Computed values

Task: estimate the SCAN result for Zr3Cu2AuAl3 [P-62m, No. 189].
Answer: density of states within about 0.2 eV of the Fermi level 0.333 states/eV per atom